Calculations on NpLi4O5 (I4/m) with HISS yield a largest spin moment on one atom of 0.944 μB.
Calculations on CrAsS4 (C2/m) with optB88-vdW yield a largest spin moment on one atom of 2.900 μB.